According to r2SCAN+rVV10, Al substituting for Fe in CoFe in P-6m2 (1 in 18) has an energy of substitution of -0.66 eV.
According to HSE06 hybrid DFT, the (010) surface of PtAg in Pmmn (4.7 Å film) has a work function of 5.28 eV.